Calculated properties

| compound | space group | case | theory | oxygen vacancy formation energy (oxygen-poor limit, EF at midgap) [eV] |
|---|---|---|---|---|
| LiInO2 | C2/m | oxygen vacancy | the study of a defect (r²SCAN, against HSE06's band edges) | -0.85 |